{"compound": "AgInSe2", "space_group": "Pna21", "system": "(100) surface, 7.3 Å film", "method": "PET-OMat-S+D3(BJ) (machine-learned potential)", "surface formation energy [J m-2]": 0.40}
{"compound": "Pd2YSi2(100) slab", "space_group": "I4/mmm", "system": "film thickness 6.1 Å", "method": "HSE", "remark": "doubtful: it includes the strain energy of another functional's geometry", "surface formation energy [J m-2]": 1.69}
{"compound": "Tl2MgSiTe4(100) slab", "space_group": "I-42m", "system": "film thickness 8.3 Å", "method": "r²SCAN", "surface formation energy [J m-2]": 0.17}
{"compound": "CuNi5(101) slab", "space_group": "P4/mmm", "system": "film thickness 4.8 Å", "method": "PBEsol+SOC", "surface formation energy [J m-2]": 2.52}